interstitial H in a stack of monoclinic HfO2(010) between TiN(001) electrodes with 7.5 more O per nm² (2.1 Å from the electrode's outer plane at interface 1, 9.4×10¹³ per cm²) was studied in hybrid DFT (HSE06) (remark: one site in one model), where its number of Bader electrons that the electrode gains from the defect equals 0.45 and its Bader charge of the H atom equals 0.64 e.
substitutional H at the O site in orthorhombic Hf0.5Zr0.5O2 between TiN(111) electrodes with an excess of 5.6 O per nm² (distance to the outermost electrode plane 1.9 Å, interface 1, neighbours: 2 Hf, 3 Ti, sheet density 6.3×10¹³ cm⁻²) was studied in LAK (remark: one site in one model), where its number of Bader electrons that the electrode gains from the defect equals 0.19 and its Bader charge of the H atom equals -0.73 e.